Ge dangling bond (backed by three O) with added Cl near the interface of nitrided GeO2 on Ge(001), at a depth of 5.1 Å in amorphous GeO₂ from interface 1 by HISS (remark: one site in one model; shallow levels aren't counted; a lower structure may be missing) → Fermi-level-independent charge state within the band gap of Ge 0.00 e